Calculated properties

- Ca2Rh3Li (R-3m, no. 166): rVV10 magnetization M 0.12 μ_B/atom
- Fr2RhF5 (P4/mmm, no. 123), -3% equibiaxial strain in (001), other strain components zero: DFT-PBEsol magnetization M 0.02 μ_B/atom
- BaSrCrTaO6 (F-43m), at 8 GPa: mTASK (remark: not the ground state) magnetization M 0.30 μ_B/atom
- L21 TiCo2Ge, using the TiCo2Si cell parameters: DFT-r2SCAN magnetization M 0.50 μ_B/atom [lab value: unstrained TiCo2Ge (Fm-3m): saturation moment per atom = 0.5 μB (low temperature compared to Tc, SQUID magnetometry)]